Simulation summary

RPBE on r2SCAN geometries run on Ta4N5 [#87], manganese impurity atoms dissolved, Δμi ≤ 0 and vacancy E_f ≥ 0 as the only bounds on the rich limits, no limits from other compounds (remark: not checked against measurements) finished: activation energy for interstitial diffusion at equilibrium under Ta-rich conditions, referenced to the most stable site = 5.08 eV, activation energy for interstitial diffusion at equilibrium under N-rich conditions, referenced to the most stable site = 5.99 eV